crystal	symmetry	case	method	result
tetragonal VGa$_{3}$	I4/mmm, #139	-	r2SCAN	decomposition energy ΔE$_{d}$ (compound minus competing phases) 43 meV/atom; total DOS at the Fermi energy 0.19 per eV per atom
Ruddlesden-Popper Ba$_{2}$ZrS$_{4}$	-	-	r²SCAN with independent particles and r²SCAN's gap	ε$_{∞}$ (IPA) 6.81
Sc2TaSn2B4	P-6m2	-	r2SCAN	calculated band gap 0.0 eV
hexagonal ArHfCl$_{3}$	P6$_{3}$/mmc, #194	-	r²SCAN+rVV10	frequency of the softest optical mode at the Brillouin-zone center 36 cm-1; highest Γ-point phonon frequency without LO–TO splitting 315 cm-1
cubic Rb$_{4}$Au$_{3}$H	Im-3m, #229	-	r²SCAN+rVV10	net spin moment 0.0 Bohr magnetons per atom
LiHoS2	R-3m	-	r²SCAN+rVV10	calculated density 4.94 g/cm^3; decomposition energy ΔE$_{d}$ (compound minus competing phases) -63 meV/atom
monoclinic FeOsP$_{8}$	C2, #5	-	r2SCAN	net spin moment 0.0 Bohr magnetons per atom
trigonal Y$_{2}$RuI$_{2}$	P-3m1, #164	-	r²SCAN+rVV10	calculated density 5.79 g/cm^3; decomposition energy ΔE$_{d}$ (compound minus competing phases) 192 meV/atom; cohesive energy per atom 4.55 eV per atom; total DOS at the Fermi energy 0.21 per eV per atom
hexagonal Y$_{3}$Cu$_{2}$AuIn$_{3}$	P-62m, #189	-	r2SCAN	enthalpy of formation -0.6 eV per atom
MgNiN	P-6m2	-	r2SCAN	largest atom-resolved magnetic moment 0.57 μ_B; magnetisation μ$_{0M}$ 0.00 T; ferromagnetic stabilization energy relative to the lowest competing magnetic order -33 meV per magnetic atom
cubic perovskite CsMgF$_{3}$	-	-	HSE06	total (electronic + ionic) dielectric constant 8
trigonal AlTeBr$_{3}$Cl$_{4}$	P3, #143	-	r²SCAN+D4	net spin moment 0.0 Bohr magnetons per atom
tetragonal ZrTiTc	I4mm, #107	-	a learned potential, harmonic, on a structure that the potential relaxed and DFT didn't	wavenumber of the lowest-lying q = 0 optical phonon computed with an ML potential (negative for an unstable mode) 145 cm-1; highest Γ-point phonon frequency without LO-TO splitting (machine-learning potential) 291 cm-1; minimum phonon frequency over cell-doubling q-points with a machine-learned interatomic potential (negative values denote imaginary frequencies) 56 cm-1; largest imaginary phonon frequency from a machine-learning potential (given as negative, 0 if none) 0 cm-1; highest phonon wavenumber calculated with a machine-learning force field 291 cm-1; average phonon frequency from a machine-learning interatomic potential 167 cm-1
orthorhombic Sr$_{2}$CuO$_{3}$	Immm, #71	-	r2SCAN	lowest plasma energy ħω_p over all polarisations 0.13 eV; flat-surface solar absorptance 70 %; Q$_{LSP}$ (−ε′/ε″) at 633 nm 0.00; spectral reflectance at 633 nm 34 %; visible light transmittance of a film 10 nm thick 91 %
orthorhombic TlPbSCl	Cmcm, #63	-	HSE06	calculated minimum vertical gap between the valence and conduction bands 1.75 eV
LiNi4O5	I4/m	-	r2SCAN	net spin moment 0.0 Bohr magnetons per atom
K2AgAs	Cmcm	-	r²SCAN+rVV10	calculated density 3.74 g/cm^3; decomposition energy ΔE$_{d}$ (compound minus competing phases) -40 meV/atom; cohesive energy per atom 2.51 eV per atom
tetragonal LiBF$_{4}$	I4$_{1}$/amd, #141	element: Li	r²SCAN+rVV10, harmonic	min ω$_{opt}$(Γ) (r2SCAN, < 0 if imaginary) 64 cm-1; r2SCAN frequency of the highest-lying Γ phonon before the LO-TO correction 1094 cm-1; lowest r2SCAN phonon frequency at zone-boundary points q = G/2 (negative if imaginary) 60 cm-1; r2SCAN imaginary soft-mode frequency (most negative value, 0 if none) 0 cm-1; maximum phonon frequency (r2SCAN) 1218 cm-1; avg. phonon freq. (DFT, r2SCAN) 433 cm-1
orthorhombic WFeP	Pnma, #62	-	PET-OMat, harmonic (on a structure that the potential relaxed and DFT didn't)	wavenumber of the lowest-lying q = 0 optical phonon computed with an ML potential (negative for an unstable mode) 103 cm-1; highest Γ-point phonon frequency without LO-TO splitting (machine-learning potential) 425 cm-1; minimum phonon frequency over cell-doubling q-points with a machine-learned interatomic potential (negative values denote imaginary frequencies) 75 cm-1; largest imaginary phonon frequency from a machine-learning potential (given as negative, 0 if none) 0 cm-1; highest phonon wavenumber calculated with a machine-learning force field 426 cm-1; average phonon frequency from a machine-learning interatomic potential 246 cm-1
orthorhombic Li$_{2}$Pt$_{4}$Be$_{3}$B	Amm2, #38	-	a learned potential, on a structure that the potential relaxed and DFT didn't	volume after relaxation with a machine-learning interatomic potential instead of DFT 11.40 Å³/atom; MLFF formation energy E$_{form}$ of the MLFF-optimised structure without DFT re-optimisation -0.605 eV per atom; machine-learned force field energy above the hull of competing phases (MLFF-optimised geometry, not optimised by DFT) 43 meV/atom
YbMgCu4	F-43m	-	r2SCAN	mean atomic volume 15 Å³/atom
Cu2IBr	Pnma	-	HSE06	calculated minimum vertical gap between the valence and conduction bands 2.72 eV
triclinic BaGa$_{2}$SiSe$_{6}$	P1, #1	-	r2SCAN	enthalpy of formation -1.1 eV per atom
Li3BiBr6	P31m	-	r2SCAN	ε$_{inf}$ 3.37; frequency of the softest optical mode at the Brillouin-zone center 37 cm-1; max. Gamma-point phonon frequency (incl. LO/TO splitting) 382 cm-1; average polar-mode frequency ⟨ω⟩ 109 cm-1